1. mercury in Al₁₇Ga₁₃In₆N₃₆: HSE06 with charge correction, and PBE+U band edges corrected to HSE06 luminescence energy 2.11 eV